DFT results

HSE06 + spin-orbit coupling predicts that monoclinic BeP₂ (beryllium diphosphide) in P2₁/c, monoclinic has a thermoelectric power of the undoped crystal at 900 K with density-of-states scattering of 18 μV/K.